First-principles data

## CuNaO₂ (space group C2/m, No. 12), temperature: 300
r2SCAN+U results
lattice thermal conductivity in its best direction at 300 K by the Boltzmann equation in r2SCAN+U: 40.07 W/(m K)
mean lattice thermal conductivity with one isotope of each element at 300 K by the Boltzmann equation in r2SCAN+U: 18.74 W/(m K)
share of the heat-carrying phonons' scattering that is by four-phonon collisions at 300 K by the Boltzmann equation in r2SCAN+U: 13.3 %
free path beyond which half of the heat is carried at 300 K by the Boltzmann equation in r2SCAN+U: 24.5 nm
lattice thermal conductivity along a at 300 K by the Boltzmann equation in r2SCAN+U: 6.29 W/(m K)
lattice thermal conductivity along b at 300 K by the Boltzmann equation in r2SCAN+U: 40.07 W/(m K)

## NiMg₃O₄ (space group Pm3̄m, No. 221), temperature: 300
r2SCAN+U results
remark: without scattering by spins
lattice thermal conductivity in its best direction at 300 K by the Boltzmann equation in r2SCAN+U: 39.15 W/(m K)
mean lattice thermal conductivity with one isotope of each element at 300 K by the Boltzmann equation in r2SCAN+U: 41.33 W/(m K)
lattice thermal conductivity along a at 300 K by the Boltzmann equation in r2SCAN+U: 39.15 W/(m K)
lattice thermal conductivity along b at 300 K by the Boltzmann equation in r2SCAN+U: 39.15 W/(m K)
lattice thermal conductivity along c at 300 K by the Boltzmann equation in r2SCAN+U: 39.15 W/(m K)